| Formula | Space group | Case | Method | Remark | Surface energy [J/m2] |
|---|---|---|---|---|---|
| ZrTiMoPd | F-43m, no. 216 | (110)-oriented surface, 6.8 Å film | SevenNet-0 (machine-learned potential) | - | 1.76 |
| MgCd<sub>2</sub>S<sub>3</sub> | Immm, no. 71 | (001)-oriented surface, 11.3 Å film | WC | doubtful: it includes the strain energy of another functional's geometry | 0.72 |